First-principles data

Crystal; Space group; Case; Theory; Volume [Å³/atom]
In5GaSb6; C2/m; at 2 GPa; PBE; 27